Simulation summary

When VAg2LiO4 [I-4] is calculated with r2SCAN, the mean Bader charge on lithium atoms is 0.90 e, the mean Bader charge on silver atoms is 0.67 e, the mean Bader charge on vanadium atoms is 2.23 e and the mean Bader charge on oxygen atoms is -1.12 e.
When AlAu4Ag3 [P4/mmm] is calculated with r2SCAN, the mean Bader charge on silver atoms is 0.21 e, the mean Bader charge on gold atoms is -0.66 e and the mean Bader charge on aluminum atoms is 2.00 e.
We ran r²SCAN+rVV10 on Na2MoO2F4·H2O [P2_12_12_1] and found that its mean Bader charge on sodium atoms is 0.91 e, its mean Bader charge on molybdenum atoms is 2.92 e, its mean Bader charge on oxygen atoms is -0.99 e, its mean Bader charge on hydrogen atoms is 0.62 e and its mean Bader charge on fluorine atoms is -0.75 e.
We ran r²SCAN+U on MnSrK2F6 [P2_1/c] and found that its mean Bader charge on potassium atoms is 0.89 e, its mean Bader charge on strontium atoms is 1.69 e, its mean Bader charge on manganese atoms is 1.64 e and its mean Bader charge on fluorine atoms is -0.85 e.
We ran r2SCAN on tetragonal double perovskite WCdSr2O6 and found that its mean Bader charge on strontium atoms is 1.65 e, its mean Bader charge on cadmium atoms is 1.34 e, its mean Bader charge on tungsten atoms is 3.13 e and its mean Bader charge on oxygen atoms is -1.30 e.
We ran r²SCAN+rVV10 on RbLaSe2 [R-3m] and found that its mean Bader charge on rubidium atoms is 0.79 e, its mean Bader charge on lanthanum atoms is 1.86 e and its mean Bader charge on selenium atoms is -1.33 e.
We ran r2SCAN on Zn2CuNi3 [P4/mmm] and found that its mean Bader charge on nickel atoms is -0.16 e, its mean Bader charge on copper atoms is 0.00 e and its mean Bader charge on zinc atoms is 0.24 e.
We ran r2SCAN on Hf7P4 [C2/m] and found that its mean Bader charge on hafnium atoms is 1.11 e and its mean Bader charge on phosphorus atoms is -1.95 e.